| compound | symmetry | functional | atomic volume [Å³ per atom] |
|---|---|---|---|
| tetragonal VGe<sub>2</sub> (vanadium digermanide) | I4/mmm | r2SCAN+D3(BJ)-ATM | 14.3 |
| La2CrCu3P4 | P-4m2 | PET-OMat-S (machine-learned potential) | 17.2 |